We ran HSE06 without dispersion (on r2SCAN+rVV10's structures) on BiScTe3 (R3m) (scheme: MBD-FI, parts: layers) and found that its HSE06 exfoliation energy without dispersion correction is 5.1 meV Å⁻².
When Ni<sub>5</sub>(TeO<sub>3</sub>)<sub>4</sub>Br<sub>2</sub> (C2/c, monoclinic) (scheme: MBD-FI, parts: layers) is calculated with HSE06 without dispersion (on r2SCAN+U+rVV10's structures), the HSE06 exfoliation energy without dispersion correction is 6.8 meV Å⁻².
When Te<sub>2</sub>SeO<sub>7</sub> (Pmn2<sub>1</sub>, orthorhombic) (scheme: MBD, parts: layers) is calculated with HSE06 without dispersion (on r2SCAN+D4's structures), the HSE06 exfoliation energy without dispersion correction is 19.6 meV Å⁻².
We ran HSE06 without dispersion (on r2SCAN+D4's structures) on β-ZrNBr (scheme: MBD-FI, parts: layers) and found that its HSE06 exfoliation energy without dispersion correction is -1.6 meV Å⁻².